We ran r²SCAN+rVV10 on a top Si atom (originally bonded to 4 O) carrying 2 HCOO (the surface has 2 H on its O atoms) on amorphous SiO2 with a free OH coverage of 1.4 per nm² (lateral cell area of 1.45 nm²) (remark: another bridge of the slab opens too; one patch of a glass that a learned potential made; the site is in a strained three-membered ring; the surface is metastable, as it has a lower form) and found that its q_Bader(Si) is 3.35 e, its summed ligand Bader charge is -1.65 e, its displacement of the Si atom toward the vacuum is 0.73 Å, its bond length from the Si atom to its nearest bonded surface atom is 1.60 Å and its number of unbroken bonds between the Si atom and the surface is 2.